Simulation summary

We ran r2SCAN on the recoil ejection of SO3 from the surface of monolayer of MoS2, then modified (S replaced by 2 O: 5.7 per nm²) (kick along the outward normal to the group SO3 as a whole with ligands that it shared with its neighbours, which has 1 S-O and 1 O-Mo bonds to the surface and whose S lies 0.71 Å below the highest atom, 1.40 nm² cell at 0 K) (remark: not checked against measurements) and found that its frozen-fragment dissociation energy for loss of neutral SO3 is 3.27 eV.
We ran r2SCAN on the recoil ejection of Cl from the surface of initially bare TiN(111), ending in Ti, then modified (N replaced by 3 Cl: 1.1 per nm²) (outward normal impulse on an outermost chlorine atom bound to the surface via 3 titanium neighbors, 0.93 nm² simulation cell at 0 K) (remark: not checked against measurements) and found that its vertical dissociation energy for removing a neutral chlorine atom at fixed geometry is 5.03 eV.
When the recoil ejection of AlF2 from the surface of rearranged form of amorphous Al2O3 with F (kick along the outward normal to the group AlF2 as a whole with ligands that it shared with its neighbours, which has 4 Al-O and 2 F-Al bonds to the surface and whose Al lies 2.99 Å below the highest atom, 1.11 nm² cell at 0 K) is calculated with HSE06 on r2SCAN geometries (remark: not checked against measurements; a learned potential made the glass), the frozen-fragment dissociation energy for loss of neutral AlF2 is 13.00 eV.
When the recoil ejection of Zr from the surface of bare monoclinic ZrO2(-111) slab (momentum imparted along the outward normal to Zr lying 0.90 Å below the uppermost atom and held to the surface by 6 Zr-O bonds, 1.33 nm² surface cell at 0 K) is calculated with RPBE on r2SCAN geometries (remark: not checked against measurements; the free atom's calculated spin isn't the real one's), the vertical dissociation energy for removing a neutral zirconium atom at fixed geometry is 21.76 eV.
We ran PBEsol on r2SCAN geometries on the recoil ejection of SiCl from the surface of Si(100)-(2×1):H surface (one H per dimer atom) after substitution of Cl for H at 1.7 sites/nm² (SiCl group with 3 Si–Si bonds to the solid and its Si at 1.95 Å below the outermost atom, launched as a whole along the outward normal, 1.18 nm² surface cell, T = 0 K) (remark: the same calculation in r2SCAN missed its lab check on differences between elements' cohesive energies) and found that its frozen-fragment dissociation energy for loss of neutral SiCl is 6.27 eV.
When the recoil ejection of NH3 from the surface of HCl-modified (3.4 nm⁻²) reconstructed a-Si3N4 surface with NH2 and NH (whole NH3 group kicked along the outward surface normal, 1 N–Si bond to the surface, group's N atom 2.00 Å below the topmost atom, 1.16 nm² cell, 0 K) is calculated with r2SCAN (remark: not checked against measurements; a learned potential made the glass), the frozen-fragment dissociation energy for loss of neutral NH3 is 3.59 eV.
We ran HSE06 on r2SCAN geometries on the recoil ejection of H from the surface of AlN(0001) with every top Al capped, three quarters by OH and one quarter by H2O (outermost H atom with 1 H-O bond to the surface, recoil along the outward surface normal, 1.00 nm² cell, 0 K) (remark: not checked against measurements) and found that its vertical dissociation energy for removing a neutral hydrogen atom at fixed geometry is 5.35 eV.
We ran r2SCAN+rVV10 on r2SCAN geometries on the recoil ejection of O from the surface of bare bixbyite In2O3(111) (momentum imparted along the outward normal to O lying 1.36 Å below the uppermost atom and held to the surface by 4 O-In bonds, 1.78 nm² surface cell at 0 K) (remark: not checked against measurements) and found that its vertical dissociation energy for removing a neutral oxygen atom at fixed geometry is 6.55 eV.
When the recoil ejection of H from the surface of initially bare W(110), then modified (added H: 14.2 per nm²) (kick along the outward normal to the H atom, which has 3 H-W bonds to the surface and is outermost, 0.85 nm² cell at 0 K) is calculated with r2SCAN+rVV10 on r2SCAN geometries (remark: the same calculation in r2SCAN missed its lab check on differences between elements' cohesive energies), the vertical dissociation energy for removing a neutral hydrogen atom at fixed geometry is 3.17 eV.
When the recoil ejection of MoH from the surface of initially bare Mo(110), then modified (added H: 14.3 per nm²) (kick along the outward normal to the group MoH as a whole with ligands that it shared with its neighbours, which has 10 Mo-Mo, 2 Mo-H and 2 H-Mo bonds to the surface and whose Mo lies 1.08 Å below the highest atom, 0.84 nm² cell at 0 K) is calculated with r2SCAN (remark: this method missed its lab check on differences between elements' cohesive energies), the frozen-fragment dissociation energy for loss of neutral MoH is 8.50 eV.
When the recoil ejection of GaF from the surface of rearranged form of amorphous InGaZnO4 with OH, then modified (added HF: 0.9 per nm²) (kick along the outward normal to the group GaF as a whole, which has 4 Ga-O bonds to the surface and whose Ga lies 1.70 Å below the highest atom, 1.16 nm² cell at 0 K) is calculated with HSE06 on r2SCAN geometries (remark: not checked against measurements; a learned potential made the glass), the frozen-fragment dissociation energy for loss of neutral GaF is 8.71 eV.
We ran r2SCAN+rVV10 on r2SCAN geometries on the recoil ejection of Pt from the surface of pristine Pt(111) (outermost Pt pushed directly away from the surface along its normal, 9 Pt-Pt bonds holding it, 0.80 nm² cell at 0 K) (remark: the same calculation in r2SCAN missed its lab check on differences between elements' cohesive energies; r2SCAN probably overstates the slab's magnetism) and found that its vertical dissociation energy for removing a neutral platinum atom at fixed geometry is 7.49 eV.